Simulation summary

[rev-vdW-DF2] amorphous SiO2 surface with 4.1 OH groups per nm², band of the Si-O stretch of OH bonded to Si (mixed with the motion of the slab's own bonds; the lower in wavenumber of 2 such; 2 modes per cell) at the reacting site after the step O-H* + SiH3(NiPr2) → O-SiH3* + HNiPr2, cell area 1.5 nm² (remark: not checked against measurements; one small patch, and a learned potential made the glass; the product may have lower forms): infrared intensity (per cell, field normal to the surface) = 21 km/mol